K₂SrZn₂S₄ (010) surface (C2/m), t_film = 4.0 Å
functional: r2SCAN meta-GGA
valence band maximum below the vacuum level: 4.71 eV

TlCdSb (010) surface (Pnma), t_film = 4.9 Å
functional: r2SCAN meta-GGA
valence band maximum below the vacuum level: 3.99 eV

InGa₄AlSb₆ (010) surface (Cm), t_film = 6.5 Å
functional: HISS+SOC
valence band maximum below the vacuum level: 5.48 eV

BiInSe3 (Pnma), (100) surface, 9.8 Å film
functional: DFT-LDA
valence band maximum below the vacuum level: 6.06 eV